Simulation summary

Q: What does r2SCAN+rVV10 give for MoOF4 adsorbed on a full inhibitor layer of bis(dimethylamino)dimethylsilane (bound by SiMe2(NMe2)2 → SiC4H12N* + C2H6N*; 1.3 per nm²) on bare W(110) (1.48 nm² cell)?
A: The shortest O–W distance between the molecule and the surface (O in the molecule, W in the surface) is 2.16 Å, the height of the precursor Mo atom above the topmost heavy atom of the undisturbed layer is 0.4 Å and the net Bader charge of the adsorbed molecule is -1.02 e.